DFT results

| formula | system | method | remark | result |
|---|---|---|---|---|
| freestanding (001)-oriented ZrO₂ thin film 6 cation layers thick, cut from the ferroelectric orthorhombic Pca2_1 phase | [001] polar axis, two-sided NH₃ adsorption, 2 per side per 27 Å² cell, sides defined by the as-cut polarization | r2SCAN+rVV10 | not checked against measurements; the lowest empty level may be a vacuum state; the film left that phase as it relaxed, and what it became depends on the search; sensitive to the arrangement of H; the k-mesh can miss a band edge | χ (P⁻ surface) 0.47 eV; computed bandgap energy (counting any surface states) 3.91 eV |
| anatase TiO₂ (100) (bulk I41/amd, free-standing slab, 8 cation layers) | 2×1 lateral supercell (A = 72 Å²), top and bottom surfaces each carrying 4 NH₃ | r2SCAN+rVV10 | not checked against measurements; sensitive to the arrangement of H; the k-mesh can miss a band edge | electron affinity E_vac − E_C (bulk E_C, avg. of both faces) 2.33 eV |